First-principles data

CuGdO₂ (R3̄m, #166) was studied in r²SCAN, where its √⟨u²⟩ per Cartesian component for Gd at 298 K equals 0.085 Å, its √⟨u²⟩ per Cartesian component for Cu at 298 K equals 0.113 Å and its √⟨u²⟩ per Cartesian component for O at 298 K equals 0.085 Å.